First-principles data

With transition-state theory on ωB97M-V//r2SCAN+rVV10, we obtain for the reaction O-H* + Ti(NMe2)4 → O-Ti(NMe2)3* + HNMe2 (first ligand exchange) on hydroxylated β-Ga2O3(010), with 5.8 terminal OH and 5.8 bridging OH per nm² (1.37 nm² cell) (remark: r2SCAN+rVV10 missed its lab check on barriers; a lower path may exist) a log k (base 10, s⁻¹) referenced to the adsorbed state, T = 100 °C of 11.2, a log k (base 10, s⁻¹) referenced to the adsorbed state, T = 200 °C of 11.4, a log k (base 10, s⁻¹) referenced to the adsorbed state, T = 300 °C of 11.6 and a log k (base 10, s⁻¹) referenced to the adsorbed state, T = 400 °C of 11.7.
With DFT (r2SCAN), we obtain for the Al_{Ge}–P_{Ge} complex in germanium-I (at the measured lattice, charge 0, C3v symmetry, local vibrational mode: the highest of 3, shared by the defect's Al and P) a proportion of the vibrational mode's kinetic energy localised on the phosphorus of the defect of 0.48, a proportion of the vibrational mode's kinetic energy localised on the aluminum of the defect of 0.47 and an angle of the mode eigenvector to a ⟨111⟩ axis at the defect's phosphorus atom of 0 degrees.
Calculations on an Ag monomer at a close-packed step on Ta(110) with transition-state theory on r2SCAN+rVV10 with PBEsol's prefactor (remark: this method missed its lab check on barriers; the slab's magnetism may be an artefact) yield a hop frequency per pathway along the bottom of the step at 25 °C of 8.5e+06 s⁻¹, a hop frequency per pathway along the bottom of the step at 100 °C of 9.8e+07 s⁻¹, a hop frequency per pathway along the bottom of the step at 250 °C of 1.6e+09 s⁻¹ and a hop frequency per pathway along the bottom of the step at 400 °C of 7.5e+09 s⁻¹.
With r2SCAN ΔSCF, we obtain for a Ga atom (neighbours O at 1.83, 1.84 and 1.85 Å; H at 1.65 Å; nearest metal Zn at 3.05 Å; 1.65 Å from the defect) at an O vacancy holding one H (charge -1; as H on metal; the missing O was bonded to 1 In and 2 Ga; nearest metals Ga at 1.9 Å, Ga at 1.9 Å, Zn at 3.0 Å, Ga at 3.1 Å and Ga at 3.2 Å) in amorphous InGaZnO_x (In/Ga/Zn molar ratio 1/2/1) (remark: not checked against measurements; a learned potential made the glass; it may ionize in a larger cell; metals trap two of the electrons, and in HSE06 such forms are almost never as stable as charge +1; includes a lasting rearrangement of the glass; without the cell's charged background, about 0.2 eV higher per unit of positive charge) a Ga 2p core-level shift (CLS) from the mean Ga binding energy in the pristine film of -0.20 eV.
Calculations on an O atom (bonded to 4 Zn; 2.83 Å from the defect) at an O vacancy holding one H (charge -1; as H on metal; the missing O was bonded to 1 Ga and 3 Zn; nearest metals Zn at 1.3 Å, Ga at 1.7 Å, Zn at 2.0 Å, Zn at 2.1 Å and Zn at 3.2 Å) in gallium zinc oxide (amorphous, 1 Ga per 2 Zn) with DFT (r2SCAN) (remark: not checked against measurements; a learned potential made the glass; it may ionize in a larger cell; metals trap two of the electrons, and in HSE06 such forms are almost never as stable as charge +1; without the cell's charged background, about 0.2 eV higher per unit of positive charge; with the core hole its sign may differ) yield an initial-state oxygen 1s core-electron binding energy minus its mean value in the film without defects of -0.31 eV and a change in the atom's initial-state O 1s binding energy on introducing the defect of -0.24 eV.
With rev-vdW-DF2, we obtain for the reaction Ni(CH3N(CH3)CH2C(CH3)O)(dmap)* → Ni(dmap)* + CH3N(CH3)CH2C(CH3)O* on Ni(111) (dmap: 1-dimethylamino-2-propoxide) (remark: this method puts whole depositions too far uphill) an energy of reaction with all species adsorbed separately of 0.13 eV.
With rev-vdW-DF2, we obtain for the conversion of Ru(acac)3 adsorbed on Ru(10-11) to surface-bound Ru(CH3C(O)CHC(CH2)O)(acac)2 plus one hydrogen adatom (acac: acetylacetonate) (remark: this method missed its lab check; close to its periodic image, so may depend on the cell's size) an activation energy (Ea) relative to the adsorbed reactant state of 0.08 eV.
With DFT (r2SCAN), we obtain for the Al_{Y}–Ge_{Y} complex in cubic yttrium oxide (charge +1, C1 symmetry, local vibrational mode: the only one found about its light atoms, mostly of atoms other than the defect's Al) (remark: may lie within the host's longitudinal optical band) a modal KE fraction (O neighbour, 1.84 Å from defect Al) of 0.22, a fraction of the mode's kinetic energy on a nearby O atom (larger contribution of 2 such atoms) of 0.18, a modal KE fraction (O neighbour, 1.87 Å from defect Al) of 0.18, a fraction of the mode's kinetic energy on a nearby O atom (smaller contribution of 2 such atoms) of 0.05, a modal KE fraction (O neighbour, 2.05 Å from defect Al) of 0.04 and a fractional contribution to the mode kinetic energy from a Ge atom in the neighbourhood of the defect of 0.04.